Calculated properties

With PBE0-1/3+SOC, we obtain for S₇Se₃Sn₃Zr₂ (P3m1, No. 156) a calculated electronic band gap of 2.3 eV.
With DFT-r2SCAN, we obtain for F₆FeGe (R3̄, No. 148) a magnetization M of 0.5 Bohr magnetons per atom.
When Hf0.5Ti0.5O2 (orthorhombic, Pbcn) is measured, the optical gap is 3.42 eV (film, annealed, indirect allowed transition, XPS Hf:Ti 0.38:0.62, optical absorption). Calculations on ordered Hf₀.₅Ti₀.₅O₂ (I4₁md, No. 109) with DFT-HSE06 yield a calculated electronic band gap of 4.0 eV.
With DFT-HSE06, we obtain for ScPO₄ (scandium orthophosphate) (Cmmm, No. 65) (in the unit cell of ScSbO₄) a calculated direct band gap of 1.786 eV.
With Stillinger-Weber (force field), we obtain for Cd₄Se₂Te₃Zn (Imm2, No. 44) a min. optical phonon freq. at Γ (imag. as negative) of 42.14 cm⁻¹.
Calculations on ZrGeO₄ (zirconium orthogermanate) (I4₁/a, No. 88) with DFT-PBEsol yield a min. optical phonon freq. at Γ (imag. as negative) of 159.3 cm⁻¹, a relative permittivity εr (electronic contribution, averaged over directions) of 4.973, a static refractive index n(0) averaged over directions of 2.230 and a birefringence n∥ − n⊥ relative to the optic axis of -0.064.
With DFT-r2SCAN, we obtain for HfLu₂MgO₆ (R3̄, No. 148) a calculated density of 8.623 g/cc, an average nearest-neighbour interatomic distance of 2.105 Å, an a-axis lattice constant of 5.545 Å, a unit-cell parameter c of 14.07 Å and an average distance from the Lu site to its 3 nearest neighbors of 2.167 Å.
With PBE0, we obtain for Al2AsSb (P3m1) (+1% biaxial strain in the (0001) plane) a calculated direct band gap of 1.481 eV.
With rev-vdW-DF2, we obtain for GaS (gallium monosulfide) (R3̄m, No. 166) ([11̄00]–[0001] shear strain: +3.38%) a total energy per atom referenced to zero strain of 0.675 meV per atom and a shear component of the stress tensor of 0.270 GPa.
Calculations on Al₅C₃N (P6₃mc, No. 186) (uniaxial [112̄0] strain of +1%, laterally clamped) with HISS yield a calculated direct band gap of 2.904 eV.
Measurements on unstrained GeMn3 (D0_19, P63/mmc) find an ordered moment of 2.4 μB (for Mn, 77 K, composition Mn3.4Ge). Calculations on D019 GeMn₃ (biaxially strained by +2.4% in the (0001) plane, cell otherwise fixed) with r2SCAN-L yield a density of states N(E) averaged over approximately EF ± 0.2 eV of 0.696 states/eV per atom, a spin polarization around the Fermi energy of -7.11 % and a highest spin magnetic moment among all atomic sites of 3.328 μ_B.
Calculations on Pt₃Rh (Pm3̄m, No. 221) with HSE12s+SOC (remark: without LO-TO splitting) yield a top zone-centre optical mode of 209 cm⁻¹.